With GGA-PBEsol, we obtain for Al2SrTe4 (space group I422, #97) ((001) plane strained biaxially by -2.25%, remaining dimensions unchanged) an energy difference ΔE with respect to the unstrained lattice of 6.609 meV/atom and a mean in-plane normal stress in the tension-positive convention of -1.533 GPa.
Calculations on AgF (space group P6_3/mmc, #194) ((0001)-plane biaxial strain: +2.4%) with PET-OMat-S (machine-learned potential) yield a lowest q = 0 optical phonon frequency ν_opt (minus sign if imaginary) of 50.81 cm⁻¹.